| formula | system | method | remark | isotropic ²⁵Mg hyperfine coupling a [MHz] | axial ²⁵Mg hyperfine coupling b (A∥ = a + 2b) [MHz] |
|---|---|---|---|---|---|
| B1 magnesia | titanium-vacancy pair (Ti_Mg–Vac_O), charge 0, spin 1, about C4v symmetry, nucleus: Mg with 5 O at 2.09 to 2.11 Å, 4.08 Å from the atom with the most spin | r²SCAN on HSE06 geometries | the isotropic part lacks core polarization | 5.67 | 0.30 |